AgAlS2 (P3m1) / r2SCAN meta-GGA (remark: doubtful: it includes the strain energy of another functional's geometry) / E$_{form}$: -0.85 eV/atom
GaAlAsSb (R3m, No. 160) / DFT (PBEsol) / E$_{form}$: -0.23 eV/atom
TiTaAl$_{4}$ (Amm2, No. 38) / DFT (PBEsol) / E$_{form}$: -0.34 eV/atom
Ge2Sb2Te5 (Cm) / PET-MAD-S 1.6 (machine-learned potential) / E$_{form}$: -0.05 eV/atom; vs measured: Ge2Sb2Te5 (layered tetradymite-like, P-3m1): formation enthalpy -96.16 kJ/mol (298 K, silver-saturated, extrapolated from 455-505 K, EMF of galvanic cells)